First-principles data

Within PBEsol, Si: the Si(001) surface with 1 B, 2 Cl and 3 Si added, structure aedfbe is found to have an energy from the start of -2.54 eV.